Cr3S4-type Co3Se4 by r²SCAN → cobalt 3d density of states at the Fermi energy per eV per cobalt atom 0.16, selenium 4p density of states at the Fermi energy per eV per selenium atom 0.048
Mg4RhPd2 (Cmmm) by r²SCAN → rhodium 4d density of states at the Fermi energy per eV per rhodium atom 0.49, palladium 4d density of states at the Fermi energy per eV per palladium atom 0.13
orthorhombic Na3Ba7Pd2 intermetallic (Cmmm) by r²SCAN → barium 5d density of states at the Fermi energy per eV per barium atom 0.85, palladium 4d density of states at the Fermi energy per eV per palladium atom 0.043
tetragonal praseodymium cobalt germanide (PrCo2Ge2) (I4/mmm) by r²SCAN → praseodymium 5d density of states at the Fermi energy per eV per praseodymium atom 0.59, cobalt 3d density of states at the Fermi energy per eV per cobalt atom 0.76, germanium 4s density of states at the Fermi energy per eV per germanium atom 0.027, germanium 4p density of states at the Fermi energy per eV per germanium atom 0.23
monoclinic CoIr2 intermetallic (Cm) by r²SCAN → cobalt 3d density of states at the Fermi energy per eV per cobalt atom 0.96, iridium 5d density of states at the Fermi energy per eV per iridium atom 0.68
monoclinic La6SbS5 (C2/m) by r2SCAN+rVV10 → lanthanum 5d density of states at the Fermi energy per eV per lanthanum atom 0.69, lanthanum 4f density of states at the Fermi energy per eV per lanthanum atom 0.16, antimony 5s density of states at the Fermi energy per eV per antimony atom 0.002, antimony 5p density of states at the Fermi energy per eV per antimony atom 0.13, sulfur 3p density of states at the Fermi energy per eV per sulfur atom 0.053
orthorhombic Ba2AgGa3 intermetallic (Fmmm) by r²SCAN → barium 5d density of states at the Fermi energy per eV per barium atom 0.51, silver 4d density of states at the Fermi energy per eV per silver atom 0.047, gallium 4s density of states at the Fermi energy per eV per gallium atom 0.027, gallium 4p density of states at the Fermi energy per eV per gallium atom 0.64
kappa-Hf9W4Co by r²SCAN → hafnium 5d density of states at the Fermi energy per eV per hafnium atom 0.74, tungsten 5d density of states at the Fermi energy per eV per tungsten atom 0.78, cobalt 3d density of states at the Fermi energy per eV per cobalt atom 0.64
tetragonal Sc2PtZn intermetallic (P4/mmm) by r²SCAN → scandium 3d density of states at the Fermi energy per eV per scandium atom 0.67, platinum 5d density of states at the Fermi energy per eV per platinum atom 0.20, zinc 3d density of states at the Fermi energy per eV per zinc atom 0.015
tetragonal Sr2LaY intermetallic (P4mm) by r²SCAN → strontium 4d density of states at the Fermi energy per eV per strontium atom 0.42, lanthanum 5d density of states at the Fermi energy per eV per lanthanum atom 1.01, lanthanum 4f density of states at the Fermi energy per eV per lanthanum atom 0.049, yttrium 4d density of states at the Fermi energy per eV per yttrium atom 0.60
tetragonal Zr6AuBi intermetallic (I4/mmm) by r²SCAN → zirconium 4d density of states at the Fermi energy per eV per zirconium atom 1.22, gold 5d density of states at the Fermi energy per eV per gold atom 0.099, bismuth 6s density of states at the Fermi energy per eV per bismuth atom 0.022, bismuth 6p density of states at the Fermi energy per eV per bismuth atom 0.26
YSc2S2 (R-3m) by r²SCAN → yttrium 4d density of states at the Fermi energy per eV per yttrium atom 0.44, scandium 3d density of states at the Fermi energy per eV per scandium atom 1.40, sulfur 3p density of states at the Fermi energy per eV per sulfur atom 0.075